Within r2SCAN, Li4NpO5 (I4/m) is found to have an energy of formation of -2.63 eV/atom.
Within r²SCAN+rVV10, Cr3Si11O16Se9 (P-3m1, no. 164) is found to have an energy of formation of -2.10 eV/atom.
NbAg3S4 (I-42m, no. 121) was studied in HSE06, where its calculated least direct gap equals 2.53 eV.
Ir3Si2 (P-3m1) was studied in r2SCAN, where its net moment equals 0.00 μB/atom.
Pd12Mn6Na5O36 (P2/m, no. 10) was studied in r²SCAN+U, where its energy of formation equals -1.14 eV/atom.
Within r²SCAN+U, Fe3NaO5 (Pnnm, no. 58) is found to have a density of 4.61 g/cm³ and an energy above competing phases of 17 meV/atom.
Eu4Be3Ge3F2 (R3m) was studied in r²SCAN, from the elastic constants, where its longitudinal sound speed of a polycrystal equals 4.61 km/s, its shear sound speed of a polycrystal equals 2.87 km/s and its Debye temperature from the elastic constants equals 351 K.
Within r2SCAN, In3Cd2Pt3Nd (Amm2, no. 38) is found to have an energy above competing phases of 63 meV/atom and a states at Fermi level of 0.42 per eV per atom.
BiLaO2I2 (P4mm, no. 99) was studied in HSE06, where its calculated band gap equals 2.35 eV.
Rb3IrO4 (Pmn21) was studied in PBE, where its calculated band gap equals 0.39 eV.
TaLiF6 (R-3, no. 148) was studied in r²SCAN0, where its calculated least direct gap equals 10.05 eV, its density equals 4.69 g/cm³ and its energy above competing phases equals -76 meV/atom.
Within HSE06, LiAlC2O6 (R-3, no. 148) is found to have a volume of 8.8 Å³/atom.
HgK2Te (Fm-3m, no. 225) was studied in r²SCAN+rVV10, where its energy of formation equals -0.90 eV/atom.
Ir3ReY2B4 (C2, no. 5) was studied in PBE, where its shear modulus equals 48.1 GPa and its Young's modulus equals 133 GPa.
As measured, RuSb2Te (skutterudite, Im-3) has a band gap of 1.2 eV. Within HSE06, RuSb2Te (P-1) is found to have a calculated band gap of 0.56 eV.
ordered K0.5Na0.5H (P4/mmm, no. 123) was studied in r2SCAN, where its energy of formation equals -0.21 eV/atom.